Calculated properties

Q: What does r²SCAN+SOC give for the (001) SnGe₂ surface (space group #141) (9.0-Å-thick slab passivated with hydrogen) (remark: doubtful: it includes the strain energy of another functional's geometry)?
A: The surface energy relative to the bulk and H2 molecules is 0.496 J/m².

Q: What does DFT-HSE06 give for the (001) Pb₂SO₄F₂ surface (space group #15) (16.4-Å-thick slab)?
A: The theoretical smallest direct gap is 5.101 eV.

Q: What does DFT-PBEsol give for the (111) Tl₂ReCl₆ surface (space group #225) (16.9-Å-thick slab) (remark: not the ground state)?
A: The electron affinity is 4.91 eV.

Q: What does HSE06+D3(BJ) give for Hf₃TaSe₈ (space group #10)?
A: The theoretical band gap is 0.00 eV.